{"compound": "Ta2C", "space_group": "P-3m1", "system": "Ca migration by the vacancy mechanism, on Ta's site, paired with a vacancy of Ta", "method": "r²SCAN", "magnetic moment of Ca (at the transition state) [μB]": 0, "relaxation volume (at the transition state) [Å³]": 4.0, "shortest Ca-C distance (at the transition state) [Å]": 2.37, "shortest Ca-Ta distance (at the transition state) [Å]": 2.88}